Calculated properties

Q: What does r²SCAN give for Hf6MnZn5 (Immm)?
A: The reflectance at a wavelength of 450 nm is 53 %, the reflectance at a wavelength of 550 nm is 56 %, the reflectance at a wavelength of 633 nm is 55 % and the reflectance at a wavelength of 650 nm is 56 %.

Q: What does r²SCAN give for CaLa2Rh4Sn3 (P-4m2)?
A: The reflectance at a wavelength of 450 nm is 51 %, the reflectance at a wavelength of 550 nm is 53 %, the reflectance at a wavelength of 633 nm is 49 % and the reflectance at a wavelength of 650 nm is 48 %.

Q: What does r²SCAN give for the Ca-Sc-Au-Zn compound CaScAuZn (P4mm, #99)?
A: The reflectance at a wavelength of 450 nm is 42 %, the reflectance at a wavelength of 550 nm is 47 %, the reflectance at a wavelength of 633 nm is 56 % and the reflectance at a wavelength of 650 nm is 58 %.

Task: estimate the r²SCAN result for Hf2Zn2In (P4/mbm).
Answer: reflectance at a wavelength of 450 nm 53 %, reflectance at a wavelength of 550 nm 52 %, reflectance at a wavelength of 633 nm 52 % and reflectance at a wavelength of 650 nm 52 %